Computed values

rev-vdW-DF2 predicts that the band of the rock of CH3 bonded to N (mixed with the wag of CH2 bonded to two Mo and N; 2 modes per cell) at the reacting site after the step NMe2* → MeN=CH2* + H* (earlier: NMe2 is adsorbed alone) on bare Mo(110) (1.1 nm² cell) (remark: not checked against measurements; the product may have lower forms) has an infrared intensity (per cell, field normal to the surface) of 0.7 km/mol. DFT-PBEsol predicts that the band of the Si-O stretch of OH bonded to Si (mixed with the motion of the slab's own bonds; the lower in wavenumber of 2 such; 3 modes per cell) on amorphous SiO2 with 4.1 OH per nm² (1.5 nm² cell) (remark: not checked against measurements; one small patch, and a learned potential made the glass) has an infrared intensity (per cell, field normal to the surface) of 64 km/mol. r2SCAN+rVV10 gives the band of the N-C stretch of CH2 bonded to C and N (mixed with the N-C stretch of CH3 bonded to N; 3 modes per cell) at the reacting site after the step Si-H* + Hf(NEtMe)4 → Si-Hf(NEtMe)3* + HNEtMe on Si(111), with one H on each top Si atom (1.2 nm² cell) (remark: not checked against measurements; the product may have lower forms) an infrared intensity (per cell, field normal to the surface) of 12 km/mol. rev-vdW-DF2 predicts that the band of the antisymmetric N-C stretch of CH3 bonded to N (mixed with the rock of CH3 bonded to N; the higher in wavenumber of 2 such; 3 modes per cell) at the reacting site after the step N-H* + Hf(NMe2)4 → N-Hf(NMe2)3* + HNMe2 on a-Si₃N₄ with NH₂ and NH surface densities of 4.3 and 4.3 nm⁻² (cell area 1.2 nm²) (remark: not checked against measurements; one small patch, and a learned potential made the glass; the product may have lower forms) has an infrared intensity (per cell, field normal to the surface) of 10 km/mol.